## a single Mg adatom on monolayer 1T-SnS2
r2SCAN+rVV10 results
nearest-neighbour distance to S at the saddle point for the most facile hop: 2.33 angstrom
Δz from the clean surface's topmost atom, at the saddle point of the hop with the lowest activation energy: 0.67 angstrom
Bader charge at the transition state of the lowest-barrier hop: 1.66 e
unsigned Hirshfeld spin moment of the adatom in the transition state for the easiest hop: 0.00 μB